First-principles data

ZrGa₂Al (I4̄m2, no. 119)
functional: HSE06
density of states within about 0.4 eV of the Fermi level: 0.242 states/eV per atom

Fe₄PtPd₂Ni₃ (P4mm, no. 99)
functional: BLYP
density of states within about 0.4 eV of the Fermi level: 0.946 states/eV per atom
spin polarisation near the Fermi level: -52.44 %
largest spin moment on one atom: 2.882 μB

Ba₂MgAg₂ (P4/mbm, no. 127), Li at the Mg position (Li_{Mg}), 1 in 6
functional: LDA
density of states within about 0.4 eV of the Fermi level: 0.669 states/eV per atom

IrPt₂Al₄ (C2/m, no. 12)
functional: HSE06
calculated band gap: 0.00 eV

MgPt₃ (I4/mmm, no. 139), neutral Pt-on-Mg antisite (Pt_{Mg}), 32-atom cell
functional: revTPSS
density of states within about 0.4 eV of the Fermi level: 0.775 states/eV per atom

TiAl₃Cu (Cm, no. 8)
functional: EAM (force field)
remark: doubtful: the cell and its end members may not have kept one structure
energy of mixing from TiCu4 and TiAl4 in the I4/m structure: -61.94 meV/atom

Zr₃Pt₂NiGe₃ (Imm2, no. 44)
functional: HSE06
calculated band gap: 1.11 eV

CaV₄O₁₀ (Pm, no. 6), Cr at the vanadium position (Cr_{V}) (site 2 of 4), 1 in 8
functional: r²SCAN
density of states within about 0.4 eV of the Fermi level: 0.173 states/eV per atom
spin polarisation near the Fermi level: 35.06 %
net spin moment of the cell: 1.54 μB
largest spin moment on one atom: 0.884 μB

Ba₃Sr₃Au₄Zn₄As₈ (C2/m, no. 12)
functional: PET-MAD-S 1.6+D3(BJ) (machine-learned potential)
transverse speed of sound in a polycrystal: 2.111 km/s
elastic Debye temperature: 240.3 K

BaPdAuGe₂ (Cmme, no. 67), Sr at the Ba position (Sr_{Ba}), 1 in 6
functional: PBEsol
substitution energy: -0.06 eV

Fe₂Al₃ (I4/mmm, no. 139), (001) surface, 21.4 Å film
functional: WC
remark: doubtful: it includes the strain energy of another functional's geometry
surface energy: 1.21 J/m2

CuMnZrS₄ (Imma, no. 74), As at the S position (As_{S}) (next to 1 Cu, 1 Mn and 2 Zr), 1 in 16
functional: MACE-MPA-0 (machine-learned potential)
substitution energy: 1.61 eV